With mBEEF, we obtain for Li substituting for Na in CsNa2H3 (Immm) (1 in 18) (remark: doubtful: it includes the strain energy of another functional's geometry) a ΔE$_{sub}$ of -0.07 eV.
With r²SCAN, we obtain for Zr$_{\mathrm{Hf}}$ in HfMoFe$_{4}$ (F$\bar{4}$3m) (1/4 substitution) a ΔE$_{sub}$ of 0.21 eV.
Calculations on the (100) surface of AgSbS (Pnma) (18.5 Å film) with HSE yield a theoretical band gap of 0.91 eV.
With HSE03, we obtain for ordered In$_{0.2}$Ga$_{0.8}$As (Cm) a theoretical maximum bandgap in the neighbourhood of the Fermi energy of 0.669 eV and a theoretical HOMO-LUMO gap of 0.669 eV. When In0.2Ga0.8As (alloy, F-43m) is measured, the band gap is 1.13 eV (film, 300 K, direct, epitaxial single crystal on (100) GaAs, n = 1e17 to 1e18 cm-3, electroreflectance).
With HISS, we obtain for a two-dimensional structure of Hf$_{3}$PtSe$_{8}$ (C2/m) (2L) an ionization potential (IP) of 6.07 eV.
Calculations on D03 Mg$_{3}$Y with HSE yield an average DOS within approximately ±0.4 eV of the Fermi level of 0.388 states/eV per atom.
With PET-MAD-S 1.6 (machine-learned potential), we obtain for PdNb$_{2}$Se$_{6}$ (C2/m) (remark: doubtful: it includes the strain energy of another functional's geometry) a ΔE$_{f}$ of -0.81 eV atom⁻¹.
With PBEsol+DMFT, we obtain for Hg$_{\mathrm{Cu}}$ (4-fold site) in Cu$_{3}$InO$_{6}$ (C2/m) (1/9 substitution) a largest paramagnetic-state d-shell local moment at long times of 0.499 μB and a maximum equal-time d-shell moment of 1.023 μB.